Simulation summary

Q: What does transition-state theory on rev-vdW-DF2//r2SCAN+rVV10 give for the reaction EtOH → OEt* + H* (by O-H scission, opening one of the surface's Si-N bonds; EtOH = ethanol) on β-Si3N4(0001) with 6.0 OH and 6.0 NH per nm² (1.50 nm² cell, gas at 10 Pa) (remark: this method missed its lab check on sticking probabilities; the slab has a lower form; with estimated vibrations)?
A: The log k (base 10, k in s⁻¹) for the surface reaction from the adsorbed state at 250 °C is -8.1.

Task: estimate the transition-state theory on ωB97M-V//r2SCAN+rVV10 result for the reaction O-H* + HfCp(OMe)3 → O-Hf(OMe)3* + CpH (HfCp(OMe)3 = (cyclopentadienyl)trimethoxohafnium) on SiOCH model surface of methylated a-SiO$_{2}$ (2.8 Si-CH$_{3}$/nm², 1.4 OH/nm²) (surface cell area 1.45 nm², p = 10 Pa) (remark: r2SCAN+rVV10 missed its lab check on sticking probabilities; one patch of a glass that a learned potential made; the slab may have a lower form; with estimated vibrations).
Answer: log k (base 10, k in s⁻¹) for the surface reaction from the adsorbed state at 250 °C 2.4

Task: estimate the transition-state theory on HSE06-D3(BJ)//r2SCAN+rVV10 result for the reaction [C6H6N]* + Ru(tmm)(CO)3 → [C6H6N]Ru(tmm)(CO)2* + CO (Ru(tmm)(CO)3 = tricarbonyl(trimethylenemethane)ruthenium) at a full inhibitor layer of aniline (bound by aniline + OH* → C6H6N* + H2O; 4.2 per nm²) on amorphous HfO2 with 6.7 OH per nm² (1.19 nm² cell, gas at 10 Pa) (remark: not checked against measurements; from a constrained structure, not a true saddle; one patch of a glass that a learned potential made; with estimated vibrations).
Answer: log k (base 10, k in s⁻¹) for the surface reaction from the adsorbed state at 250 °C -30.9

Task: estimate the transition-state theory on HSE06-D3(BJ)//r2SCAN+rVV10 result for the reaction O-H* + Mo(MeCp)(CO)2(NO) → O-Mo(CO)2(NO)* + MeCpH (Mo(MeCp)(CO)2(NO) = dicarbonyl(methylcyclopentadienyl)(nitrosyl)molybdenum) at a full inhibitor layer of aniline (bound by aniline + OH* → C6H6N* + H2O; 4.5 per nm²) on a-Al$_{2}$O$_{3}$ (7.2 OH/nm²) (surface cell area 1.11 nm², p = 10 Pa) (remark: not checked against measurements; from a constrained structure, not a true saddle; one patch of a glass that a learned potential made; the slab has a lower form; with estimated vibrations).
Answer: log k (base 10, k in s⁻¹) for the surface reaction from the adsorbed state at 250 °C -62.2

Task: estimate the transition-state theory on rev-vdW-DF2//r2SCAN+rVV10 result for the reaction Ti(NMe2)4 → Ti(NMe2)3* + NMe2* (Ti(NMe2)4 = tetrakis(dimethylamido)titanium) on bare W(110) (1.13 nm² cell, gas at 10 Pa) (remark: this method missed its lab check on sticking probabilities; with estimated vibrations).
Answer: log k (base 10, k in s⁻¹) for the surface reaction from the adsorbed state at 250 °C 8.0

Q: What does transition-state theory on rev-vdW-DF2//r2SCAN+rVV10 give for the reaction [C4H9S]* + HfCl4 → Cl* + [C4H9S]HfCl3 at a full inhibitor layer of butanethiol (bound by BuSH → C4H9S* + ½ H2; 6.1 per nm²) on bare Cu(111) (1.48 nm² cell, gas at 10 Pa) (remark: not checked against measurements; from a constrained structure, not a true saddle; with estimated vibrations)?
A: The log k (base 10, k in s⁻¹) for the surface reaction from the adsorbed state at 250 °C is -24.1.